Q: What does r2SCAN+rVV10 give for the reaction C=C + HBr → C(Br)-CH of one molecule with one C=C bond in a-C:H with 36 at.% H (modeled as C₉₆H₅₄) (at one 1.32 Å bond picked as typical, with the attacked C bonded to 3 C, and the double bond's other C to 3 C at angles of 116° and 126° to the bond) (remark: this method missed its lab check on reaction energies; the glass is a bond-switching model)?
A: The Gibbs energy of reaction ΔrG (25 °C, all partial pressures 1 bar) is 2.50 eV, the Gibbs energy of reaction ΔrG (400 °C, all partial pressures 1 bar) is 3.13 eV and the Gibbs energy of reaction ΔrG (900 °C, all partial pressures 1 bar) is 3.96 eV.